First-principles data

PBE gives In5GaN6 in P3m1, no. 156 ([0001] axis strained uniaxially by -1%) an energy relative to the unstrained cell of 0.975 meV/atom and a uniaxial stress, positive in tension of -1.893 GPa.
r²SCAN gives InAl4Sb5 in Cm, no. 8 (remark: doubtful) a mean electron effective mass of 0.23 m_e.